Within r2SCAN meta-GGA, orthorhombic Y5Sn2Si2 [Cmce] is found to have an interband ε2 (3 eV) of 11 and an interband ε2 (5 eV) of 8.8.
Within r2SCAN meta-GGA, tetragonal Pd9ZnIn2 [P4/mmm] is found to have an interband ε2 (3 eV) of 9.7 and an interband ε2 (5 eV) of 5.1.
Sr3Pt2Zn9 [Immm] was studied in r2SCAN meta-GGA, where its interband ε2 (0.5 eV) equals 114, its interband ε2 (0.75 eV) equals 60, its interband ε2 (1 eV) equals 37, its interband ε2 (1.25 eV) equals 27, its interband ε2 (1.5 eV) equals 21 and its interband ε2 (2 eV) equals 13.
Within r2SCAN meta-GGA, monoclinic K2CdTl3 [Cm] is found to have an interband ε2 (3 eV) of 10 and an interband ε2 (5 eV) of 2.2.
Within r2SCAN meta-GGA, La2Rh3PtIn2 [P3m1] is found to have an interband ε2 (0.5 eV) of 74, an interband ε2 (0.75 eV) of 55, an interband ε2 (1 eV) of 33, an interband ε2 (1.25 eV) of 30, an interband ε2 (1.5 eV) of 21 and an interband ε2 (2 eV) of 18.
orthorhombic PtVSe5 [Cmcm] was studied in r2SCAN+rVV10, where its interband ε2 (3 eV) equals 15 and its interband ε2 (5 eV) equals 5.4.
tetragonal Sr2Pd4InSn3 [P-4m2] was studied in r2SCAN meta-GGA, where its interband ε2 (3 eV) equals 5.2 and its interband ε2 (5 eV) equals 5.9.
orthorhombic Pd2RhS2 [Ibam] was studied in r2SCAN meta-GGA, where its interband ε2 (3 eV) equals 14 and its interband ε2 (5 eV) equals 5.0.
Within r2SCAN meta-GGA, Sr2Pd3Sb2 [C2/m] is found to have an interband ε2 (3 eV) of 8.6 and an interband ε2 (5 eV) of 6.1.
Within r2SCAN meta-GGA, monoclinic Sc2Pd3Ag4 [C2/m] is found to have an interband ε2 (3 eV) of 17 and an interband ε2 (5 eV) of 5.9.
monoclinic Au6ZnGa2 [C2/m] was studied in r2SCAN meta-GGA, where its interband ε2 (3 eV) equals 7.2 and its interband ε2 (5 eV) equals 4.8.
Within r2SCAN meta-GGA, rhombohedral SrCaMg2Au4 [R-3m] is found to have an interband ε2 (3 eV) of 3.9 and an interband ε2 (5 eV) of 4.3.
Within r2SCAN meta-GGA, monoclinic Mg2Zn2Ga7 [C2/m] is found to have an interband ε2 (3 eV) of 11 and an interband ε2 (5 eV) of 2.3.
SrMn2O6 [P-31m] was studied in r2SCAN+U, where its interband ε2 (3 eV) equals 1.5 and its interband ε2 (5 eV) equals 8.1.
Within r2SCAN meta-GGA, tetragonal HfZrSb [P4/nmm] is found to have an interband ε2 (3 eV) of 13 and an interband ε2 (5 eV) of 9.5.
Within r2SCAN meta-GGA, tetragonal YZr2Ga2 [P4/mbm] is found to have an interband ε2 (0.5 eV) of 50, an interband ε2 (0.75 eV) of 49, an interband ε2 (1 eV) of 33, an interband ε2 (1.25 eV) of 26, an interband ε2 (1.5 eV) of 21 and an interband ε2 (2 eV) of 12.
Within r2SCAN+rVV10, rhombohedral Y8BTe3Se3 [R-3m] is found to have an interband ε2 (0.5 eV) of 23, an interband ε2 (0.75 eV) of 18, an interband ε2 (1 eV) of 13, an interband ε2 (1.25 eV) of 12, an interband ε2 (1.5 eV) of 12 and an interband ε2 (2 eV) of 7.0.
Within r2SCAN+rVV10, hexagonal SrPtTe [P63/mmc] is found to have an interband ε2 (0.5 eV) of 8.5, an interband ε2 (0.75 eV) of 9.9, an interband ε2 (1 eV) of 9.5, an interband ε2 (1.25 eV) of 6.5, an interband ε2 (1.5 eV) of 5.3 and an interband ε2 (2 eV) of 16.
rhombohedral La2AsTe [R-3m] was studied in r2SCAN+rVV10, where its interband ε2 (0.5 eV) equals 6.5, its interband ε2 (0.75 eV) equals 11, its interband ε2 (1 eV) equals 3.3, its interband ε2 (1.25 eV) equals 1.5, its interband ε2 (1.5 eV) equals 0.92 and its interband ε2 (2 eV) equals 1.7.
orthorhombic TaRh6Zn5 [Cmmm] was studied in r2SCAN meta-GGA, where its interband ε2 (3 eV) equals 18 and its interband ε2 (5 eV) equals 8.5.
Within r2SCAN meta-GGA, Sc3Rh3Ga8 [Immm] is found to have an interband ε2 (3 eV) of 17 and an interband ε2 (5 eV) of 10.
Within r2SCAN meta-GGA, orthorhombic YCoC2 [Cmcm] is found to have an interband ε2 (0.5 eV) of 34, an interband ε2 (0.75 eV) of 26, an interband ε2 (1 eV) of 26, an interband ε2 (1.25 eV) of 22, an interband ε2 (1.5 eV) of 20 and an interband ε2 (2 eV) of 17.
monoclinic Y4PtPS2 [P2/m] was studied in r2SCAN meta-GGA, where its interband ε2 (0.5 eV) equals 49, its interband ε2 (0.75 eV) equals 30, its interband ε2 (1 eV) equals 15, its interband ε2 (1.25 eV) equals 7.3, its interband ε2 (1.5 eV) equals 6.3 and its interband ε2 (2 eV) equals 3.6.
Within r2SCAN meta-GGA, tetragonal Hf2IrAu [P4/mmm] is found to have an interband ε2 (3 eV) of 6.4 and an interband ε2 (5 eV) of 12.